Computed values

Q: What does r²SCAN give for a Ga atom (bonded to 5 O; to 4 O without the defect; 2.59 Å from the defect) at an O vacancy holding one H (charge -1; as H on metal; the missing O was bonded to 1 In, 1 Ga and 1 Zn; nearest metals In at 1.5 Å, Ga at 1.6 Å, Ga at 2.6 Å, Ga at 3.5 Å and Ga at 3.6 Å) in non-crystalline InGaZnO$_{4}$ (remark: such values missed their lab check; a learned potential made the glass; the structure isn't a minimum in HSE06; metals trap two of the electrons, and in HSE06 such forms are almost never as stable as charge +1)?
A: The quadrupole coupling C_Q of ⁷¹Ga is 30.2 MHz and the field-gradient asymmetry η is 0.62.